When the neutral magnesium vacancy in Cu1 Mg3 Pt1 Y3 Zn1 (P3) (pure-element reservoirs, 27-atom supercell) is calculated with PBEsol, the formation energy is 1.67 eV.

We ran r²SCAN on the (110) surface of Ba2GeO2Te2 (P21/m) (9.3 Å film) and found that its electron affinity (EA) is 1.99 eV.